{"compound": "Rh-substituting W at the [001] symmetric tilt Σ5 (310) grain boundary in CsCl-type RhAl", "system": "solute coverage of one atom per 0.84 nm²", "method": "PBEsol", "remark": "not checked against measurements", "solute binding energy at the most stable site relative to a substitutional site in bulk RhAl, negative if bound [eV]": -0.81}